Calculated properties

Q: What does r²SCAN+rVV10 give for perovskite BaTiO3 with 4 Ba replaced by La and 4 Ti by Sc in a supercell of 8 formula units (one quasi-random cell, stress-free, space group Cc) (remark: not checked against measurements)?
A: The La effective coordination number is 8.9, the max. La displacement from ideal site is 0.19 Å, the ⟨Ti–X⟩ bond length is 1.952 Å, the minimum bond length around Ti is 1.874 Å, the Ti effective coordination number is 5.5 and the max. Ti displacement from ideal site is 0.15 Å.

Task: estimate the PBEsol at r²SCAN's lattice result for N on O's site next to Si on La's site in hexagonal La2O3 [P-3m1] (charge +2, at a 4-fold site of O, C1 symmetry, local vibrational mode: the highest of 5, shared by the defect's N and Si) (remark: its lab check passed, but had no case like this).
Answer: vibrational frequency in the harmonic approximation 827 cm^-1

Task: estimate the RPBE on r²SCAN geometries result for a Bi atom occupying a P lattice site (BiP) in MoP [P-6m2] (remark: not checked against measurements).
Answer: dissolution energy of Bi with elemental bulk Bi and P as reference states 4.55 eV

Task: estimate the binary-encounter-Bethe (BEB) theory on G0W0 levels//ωB97X-D3(BJ) result for gaseous CH2FCH2F (name: 1,2-difluoroethane) (remark: not checked against measurements).
Answer: total electron-impact ionization cross section at 200 eV 6.40 Å², total electron-impact ionization cross section at 500 eV 4.07 Å² and total electron-impact ionization cross section at 1000 eV 2.55 Å²

Q: What does BEEF-vdW on rev-vdW-DF2 geometries give for an ordered monolayer of the thiol C12H23F3S (R-SH → RS* + ½ H2, R = 12,12,12-trifluorododecyl) on adsorbate-free Ni(111) surface (4.81 molecules per nm², 1 per cell) (remark: this kind of calculation missed its lab check; such changes were mostly too negative)?
A: The coating-induced work function change is 0.00 eV.

Task: estimate the HSE06-D3(BJ)//r²SCAN+rVV10 with a ωB97M-V cluster correction result for the reaction O-SiH2(NEt2)* + H2 → O-SiH3* + HNEt2 (co-reactant's ligand exchange; following O-H* + SiH2(NEt2)2 → O-SiH2(NEt2)* + HNEt2; the grafted Si is bonded to one O of the surface) on α-cristobalite SiO2(101) at a hydroxyl coverage of 4.9 nm⁻² (one OH per silanol Si) (1.63 nm² cell) (remark: not checked against measurements).
Answer: E(pre-reaction complex) − E(surface) − E(gas-phase reactant) -0.07 eV, ΔE from infinitely separated reactants to infinitely separated products 0.92 eV, reaction energy from isolated reactants to adsorbed products (before desorption) 0.33 eV and energy required to desorb the gaseous product 0.59 eV

Task: estimate the hybrid DFT (HSE06) result for an O vacancy in amorphous In-W-Zn oxide (In:W:Zn = 3:1:2) (mean over 5 sites with 3 In + 1 Zn around the O site, Fermi level at the conduction band minimum, against ½O2) (remark: a learned potential made the glass; not checked against measurements; single trapped electrons weren't searched, and may be lower in hybrids).
Answer: charged-state formation energy (q = +2) 3.63 eV

Task: estimate the r²SCAN on HSE06 geometries result for the Mg-F pair (MgAl–FO) in theta-Al2O3 (charge -1, spin 1/2, on the O site with 3 Al at a mean 1.83 Å and the Al site with 6 O at a mean 1.93 Å, about C1 symmetry, nucleus: O with 4 Al at 1.80 to 1.98 Å, 1.8 Å from the atom with the most spin) (remark: this charge is never the stable one).
Answer: C_Q(¹⁷O) -0.43 MHz and spin-up minus spin-down electron count in the atom's Voronoi cell 0.045 electrons

Task: estimate the DD-RSH-CAM result for an In atom occupying a Hf lattice site (InHf) in HfO2 [Pca21] (remark: this method missed its lab check).
Answer: (1+/1−) defect level above the top of the valence band 1.54 eV and (1+/1−) defect level below the bottom of the conduction band 5.58 eV

Q: What does ωB97X-D3(BJ) give for gaseous Zr(OMe)4(OMe2)⁻ (doublet, in loosely held pieces, anion of: (dimethyl ether)tetramethoxozirconium)?
A: The Hirshfeld charge of the zirconium atom is 0.79 e and the Hirshfeld spin density on Zr is 0.04.

Task: estimate the r²SCAN ΔSCF on r²SCAN+rVV10 geometries result for an N atom (bonded to C and W) of intact adsorbed W(NtBu)2(NMe2)2 on bare MgO(100) (coverage 0.57 per nm²) (remark: its lab check passed, but had no case like this; less sure, as electrons probably drifted into a level that the hole pulls down).
Answer: N 1s BE (vs. E_vac of the adsorbate-free surface, one-point calibration to experiment) 401.58 eV

Q: What does binary-encounter-Bethe (BEB) theory on G0W0 levels//ωB97X-D3(BJ) give for gaseous SnH2(OMe) (name: dihydrido(methoxo)tin) (remark: not checked against measurements)?
A: The total electron-impact ionization cross section at 10 eV is 0.203 Å², the total electron-impact ionization cross section at 12 eV is 0.700 Å², the total electron-impact ionization cross section at 15 eV is 1.91 Å², the total electron-impact ionization cross section at 20 eV is 4.24 Å², the total electron-impact ionization cross section at 30 eV is 7.34 Å² and the total electron-impact ionization cross section at 50 eV is 9.59 Å².

Q: What does HISS give for Mg on Si's site next to a vacancy of Si in 4H-SiC [P63mc] (on the quasi-cubic site of Si and the quasi-cubic site of Si, net spin 0 μB at charge 0 and 1 μB at charge -1, in a metastable form at charge -1) (remark: the same atoms are lower as another defect; the spin is unsure; may be a broken-symmetry spin state; such values missed their lab check)?
A: The emission bandwidth at 0 K for electron capture by a center of charge 0 is 0.42 eV and the spectral width of the emission at T = 0 K (h⁺ capture, initial q = -1) is 0.45 eV.

Task: estimate the rev-vdW-DF2 result for the reaction Cu(cod)* → Cu* + cod* on Al/Cu-terminated η2-CuAl(001) (axes b < c < a) (cod: 1,5-cyclooctadiene).
Answer: d(Cu–C) at the transition state for the bond being cleaved 4.13 Å, ν_imag of the transition state (magnitude, slab frozen) 39 cm^-1, net Bader charge on the adsorbate in the activated complex -1.63 e and ZPVE correction to the forward barrier height -0.02 eV

Q: What does HSE06 ΔSCF on r²SCAN geometries give for an In atom (with a share of the trapped electrons; neighbours O at 2.19, 2.26, 2.28, 2.33 and 2.39 Å; nearest metal Zn at 2.76 Å; 1.8 Å from the defect) at an O vacancy (charge 0; the missing O was bonded to 1 In and 2 Zn; nearest metals Zn at 1.8 Å, In at 1.8 Å, Zn at 1.8 Å, In at 3.4 Å and In at 3.4 Å) in amorphous indium gallium zinc oxide with an atomic ratio of In:Ga:Zn = 1:3:2 (remark: not checked against measurements; a learned potential made the glass)?
A: The E_B(In 3d) − ⟨E_B(In 3d, defect-free film)⟩ is -0.45 eV.

Q: What does TASK give for Ga_Si near the SiO2/GaN heterointerface on the polar faces (3.8 Å into the amorphous SiO2 from interface 2, the N face, (000-1), of GaN against SiO2, at a site bonded to 4 O) (remark: one site in one model; shallow levels aren't counted)?
A: The lowest-energy charge state over the entire GaN bandgap is -1 e.